{"compound": "Fe2CoPt8", "space_group": "C2/m, monoclinic", "method": "r2SCAN meta-GGA", "bulk resistivity times mean free path along the axis where the product is largest [×10⁻¹⁶ Ω m²]": 17.7, "current spin polarization [%]": 36}
{"compound": "Tl2UBr4F2", "space_group": "C2/m, monoclinic", "method": "r²SCAN+U", "saturation magnetisation μ_0M_s [T]": 0.087}
{"compound": "AlCr3VS8", "space_group": "R3m, rhombohedral", "method": "r2SCAN meta-GGA", "bulk modulus B_0 [GPa]": 68}
{"compound": "Pr2CoTiO6", "space_group": "P21/c", "method": "r²SCAN+U", "mean atoms-in-molecules (AIM) basin volume for Pr [Å^3]": 16.4, "mean atoms-in-molecules (AIM) basin volume for Co [Å^3]": 8.8, "mean atoms-in-molecules (AIM) basin volume for Ti [Å^3]": 6.6, "mean atoms-in-molecules (AIM) basin volume for O [Å^3]": 12.4}
{"compound": "Ca2PdCu2", "space_group": "Immm, orthorhombic", "method": "r2SCAN meta-GGA", "Bader partial charge averaged over Ca sites [e]": 1.33, "Bader partial charge averaged over Pd sites [e]": -1.30, "Bader partial charge averaged over Cu sites [e]": -0.68}
{"compound": "NiPdAs4", "space_group": "P21/c", "method": "r2SCAN meta-GGA", "mean atoms-in-molecules (AIM) basin volume for Ni [Å^3]": 11.9, "mean atoms-in-molecules (AIM) basin volume for Pd [Å^3]": 16.6, "mean atoms-in-molecules (AIM) basin volume for As [Å^3]": 18.5}
{"compound": "LiBa2CuP2", "space_group": "P-6m2", "method": "r2SCAN meta-GGA", "E_hull [meV atom⁻¹]": 22, "cohesive energy E_c [eV atom⁻¹]": 3.69, "volumetric mass density [g cm⁻³]": 4.63}
{"compound": "YTaN2", "space_group": "P63/mmc", "method": "r2SCAN meta-GGA", "number of 4d electrons per yttrium atom in filled states": 1.6, "E_F-referenced center of mass of the occupied Y 4d partial DOS [eV]": -4.86, "number of 5d electrons per tantalum atom in filled states": 3.3, "E_F-referenced center of mass of the occupied Ta 5d partial DOS [eV]": -4.01, "number of 2p electrons per nitrogen atom in filled states": 4.1, "E_F-referenced center of mass of the occupied N 2p partial DOS [eV]": -5.27}
{"compound": "HoAu3Al7", "space_group": "R-3c, rhombohedral", "method": "r2SCAN meta-GGA", "bulk modulus B_0 [GPa]": 115}
{"compound": "Mn(H2PO4)2·4H2O", "space_group": "P-1, triclinic", "method": "r²SCAN+U+rVV10", "volume [Å^3/atom]": 8.8}
{"compound": "Cs2Sb", "space_group": "Pnma, orthorhombic", "method": "r²SCAN+rVV10", "conduction-band density-of-states effective mass [m0]": 0.50, "conduction-band effective DOS at 300 K [cm^-3]": 8.9e+18, "gap to the next-higher conduction band [eV]": 0.33, "effective hole mass [m0]": 2.4, "hole DOS mass m_dh [m0]": 5.2, "valence-band effective DOS at 300 K [cm^-3]": 3e+20}
{"compound": "Co3Si7", "space_group": "Im-3m", "method": "r2SCAN meta-GGA", "ratio of bulk modulus to shear modulus": 1.53, "longitudinal elastic wave velocity (v_l) [km/s]": 8.32, "transverse speed of sound [km/s]": 4.92, "average sound speed v_avg [km/s]": 5.45, "Debye temperature [K]": 702, "theoretical minimum κ_L [W m-1 K-1]": 1.9}
{"compound": "SrMgCu10", "space_group": "Pmmm, orthorhombic", "method": "r2SCAN meta-GGA", "C44 [GPa]": 37.7, "C55 [GPa]": 40.0, "C66 [GPa]": 46.8}
{"compound": "Mg2Ag7Sn2Sb", "space_group": "Cmmm", "method": "HSE06 hybrid DFT", "calculated band gap in the presence of spin-orbit coupling [eV]": 0.00}
{"compound": "ZrOsSi", "space_group": "Pnma, orthorhombic", "method": "r2SCAN meta-GGA", "ΔH_f [eV atom⁻¹]": -0.91}
{"compound": "K2HgBrCl3", "space_group": "R-3m, rhombohedral", "method": "r²SCAN+rVV10", "splitting of the top two valence bands [eV]": 0.00}
{"compound": "NaGaO2", "space_group": "R-3m, rhombohedral", "method": "r2SCAN meta-GGA", "slope of E_g versus pressure [meV/GPa]": 58.4, "calculated ∂E_g/∂(ln V) [eV]": -7.83, "calculated rate of change of the minimum vertical gap with the natural logarithm of volume [eV]": -7.75, "B [GPa]": 134}
{"compound": "GaAlSe3", "space_group": "Cc, monoclinic", "method": "r²SCAN+rVV10", "Bader partial charge averaged over Ga sites [e]": 1.07, "Bader partial charge averaged over Al sites [e]": 2.21, "Bader partial charge averaged over Se sites [e]": -1.09}
{"compound": "SrCuMgF6", "space_group": "C2/c", "method": "r²SCAN+U", "saturation magnetisation μ_0M_s [T]": 0.094}
{"compound": "Rb2VOF5", "space_group": "I4mm", "method": "r2SCAN meta-GGA", "mean atoms-in-molecules (AIM) basin volume for Rb [Å^3]": 25.1, "mean atoms-in-molecules (AIM) basin volume for V [Å^3]": 5.9, "mean atoms-in-molecules (AIM) basin volume for O [Å^3]": 16.5, "mean atoms-in-molecules (AIM) basin volume for F [Å^3]": 15.8}
{"compound": "PtAuIn", "space_group": "Pmc2_1, orthorhombic", "method": "r2SCAN meta-GGA", "real permittivity ε′ at 633 nm": -1.4, "imaginary part of the dielectric function at 633 nm": 11}
{"compound": "LaCu2Al5", "space_group": "Immm", "method": "r2SCAN meta-GGA", "average imaginary part of the interband relative permittivity (800–2500 nm)": 38}
{"compound": "CsP5", "space_group": "Pmc2_1, orthorhombic", "method": "r²SCAN+rVV10", "E_hull [meV atom⁻¹]": 0.0, "cohesive energy E_c [eV atom⁻¹]": 3.41, "volumetric mass density [g cm⁻³]": 2.98}
{"compound": "C6H18ClN3O7S", "space_group": "P31c", "method": "r²SCAN+rVV10", "valence-band hole effective mass within the ab plane [m0]": 15, "hole effective mass along the c axis [m0]": 19}